Ti3CN2 [Immm] was studied in DFT-r2SCAN, where its DOS within ~0.2 eV of E_F equals 0.350 states/eV per atom, its free-carrier plasma energy averaged over all directions equals 6.201 eV and its bulk resistivity × MFP, directional mean equals 8.528 10⁻¹⁶ Ω m².

Within LDA (VWN), Sc4CS3 [Cmmm] is found to have a DOS within ~0.2 eV of E_F of 0.337 states/eV per atom.